Computed values

[r²SCAN] KPuO(AsO4) [#15]: electron effective mass = 4.40 m₀
[r²SCAN] ordered Rb0.5K0.25Na0.25H [#63]: electron effective mass = 0.82 m₀
[r2SCAN+U] Ba2CeReO6 [#12]: electron effective mass = 10.00 m₀
[r2SCAN+rVV10] BaSiSe3 [#12]: electron effective mass = 0.88 m₀
[r2SCAN+rVV10] C26H16N8O2 [#2]: electron effective mass = 2.70 m₀
[r2SCAN+rVV10] KSr2PuBr8 [#10]: electron effective mass = 35.00 m₀
[r²SCAN] Ag2Cd3(P2O7)2 [#2]: electron effective mass = 0.45 m₀
[r2SCAN+rVV10] CsEuBrCl2 [P4/mbm]: electron effective mass = 0.64 m₀
[r2SCAN+rVV10] La6FeBr10 [#76]: electron effective mass = 5.60 m₀
[r²SCAN] NaAgCuF6 [#102]: electron effective mass = 1.80 m₀
[r2SCAN+rVV10] BaGaSb3 [Cc]: electron effective mass = 0.42 m₀
[r²SCAN] Tl2U2O7 [C2/m]: electron effective mass = 3.90 m₀
[r²SCAN] LiRuTeO6 [#102]: electron effective mass = 1.60 m₀
[r2SCAN+rVV10] Ba6N3IBr2 [#164]: electron effective mass = 0.60 m₀
[r²SCAN] K2TlLaF8 [P2/m]: electron effective mass = 1.20 m₀
[r2SCAN+rVV10] C6H4BF3O2 [P-1]: electron effective mass = 2.30 m₀